Calculated properties

| compound | symmetry | method | result |
|---|---|---|---|
| FeNiRh | No. 107 | r2SCAN + spin-orbit coupling | magnetic anisotropy constant 1.43 MJ/m³; magnetic anisotropy energy 0.17 meV per magnetic atom; magnetic anisotropy field 2.3 T |
| YFeSi | No. 189 | r2SCAN + spin-orbit coupling | magnetic anisotropy constant 0.13 MJ/m³; magnetic anisotropy energy 0.044 meV per magnetic atom |
| TaCoNi2 | No. 139 | r2SCAN + spin-orbit coupling | magnetic anisotropy constant 0.44 MJ/m³; magnetic anisotropy energy 0.13 meV per magnetic atom |
| YFeRu | No. 74 | r2SCAN + spin-orbit coupling | magnetic anisotropy constant 0.59 MJ/m³; magnetic anisotropy energy 0.19 meV per magnetic atom; magnetic anisotropy field 2.4 T; magnetic hardness parameter 1.38; bound on the energy product 78 kJ/m³ |
| GdCuW2O8 | No. 2 | r2SCAN + spin-orbit coupling | magnetic anisotropy constant 0.18 MJ/m³; magnetic anisotropy energy 0.17 meV per magnetic atom |
| Sc2CrRh9 | No. 123 | r2SCAN + spin-orbit coupling | magnetic anisotropy constant -0.19 MJ/m³; magnetic anisotropy energy -0.20 meV per magnetic atom |
| MnTiO4 | P2/c | r2SCAN + spin-orbit coupling | magnetic anisotropy constant 0.024 MJ/m³; magnetic anisotropy energy 0.0088 meV per magnetic atom |
| Mn2Ru3Ga | Cmmm | r2SCAN + spin-orbit coupling | magnetic anisotropy constant 0.19 MJ/m³; magnetic anisotropy energy 0.048 meV per magnetic atom |